Calculations on Rh on Si's site in RhSi (Pnma) with PBEsol + dilute-defect thermodynamics with r2SCAN vibrations (remark: not checked against measurements) yield a lg cd at thermal equilibrium, 400 °C, stoichiometric material, cd per lattice site of -20.8, a base-10 logarithm of the equilibrium number of defects per lattice site at 400 °C in off-stoichiometric material with 0.2 at.% excess rhodium of -2.7 and a base-10 logarithm of the equilibrium number of defects per lattice site at 400 °C in off-stoichiometric material with 0.2 at.% excess silicon of -38.7.

Calculations on aluminum on the copper site (Al(Cu)) in copper dialuminide (I4/mcm) with PBEsol + dilute-defect thermodynamics with r2SCAN vibrations (remark: not checked against measurements) yield a lg cd at thermal equilibrium, 400 °C, stoichiometric material, cd per lattice site of -4.8, a base-10 logarithm of the equilibrium number of defects per lattice site at 400 °C in off-stoichiometric material with 0.2 at.% excess aluminum of -2.7 and a base-10 logarithm of the equilibrium number of defects per lattice site at 400 °C in off-stoichiometric material with 0.2 at.% excess copper of -6.8.

With r2SCAN + dilute-defect thermodynamics with r2SCAN vibrations, we obtain for aluminum on the platinum site (Al(Pt)) in PtAl (P2₁3) (remark: not checked against measurements) a lg cd at thermal equilibrium, 400 °C, stoichiometric material, cd per lattice site of -16.1, a base-10 logarithm of the equilibrium number of defects per lattice site at 400 °C in off-stoichiometric material with 0.2 at.% excess aluminum of -2.7 and a base-10 logarithm of the equilibrium number of defects per lattice site at 400 °C in off-stoichiometric material with 0.2 at.% excess platinum of -24.7.

Calculations on a titanium interstitial (Tiᵢ) in titanium disilicide (Fddd) (Ti-Si dumbbell on Si's site, lowest such form found, with a the shortest axis and c the longest) with r2SCAN + dilute-defect thermodynamics with r2SCAN vibrations (remark: not checked against measurements) yield a lg cd at thermal equilibrium, 400 °C, stoichiometric material, cd per lattice site of -26.8, a base-10 logarithm of the equilibrium number of defects per lattice site at 400 °C in off-stoichiometric material with 0.2 at.% excess silicon of -38.7 and a base-10 logarithm of the equilibrium number of defects per lattice site at 400 °C in off-stoichiometric material with 0.2 at.% excess titanium of -17.6.